Simulation summary

KBa3O2 [Cmcm, no. 63] / r2SCAN / density ρ: 2.91 g/cm^3 / energy of cohesion: 3.90 eV atom⁻¹ / density of states at the Fermi level: 0.457 per eV per atom
CsLiBe2I4Cl2 [P1, no. 1] / r2SCAN+rVV10 / density ρ: 3.76 g/cm^3 / signed distance to the hull of all other phases (positive above): 32 meV per atom / energy of cohesion: 3.19 eV atom⁻¹
delta-Sb2Te / r2SCAN+rVV10 / density ρ: 6.46 g/cm^3 / signed distance to the hull of all other phases (positive above): 6 meV per atom / energy of cohesion: 2.77 eV atom⁻¹ / density of states at the Fermi level: 0.05 per eV per atom
Ni2GaAs [Pmmn, no. 59] / PBEsol / density ρ: 7.92 g/cm^3 / signed distance to the hull of all other phases (positive above): 48 meV per atom / density of states at the Fermi level: 0.48 per eV per atom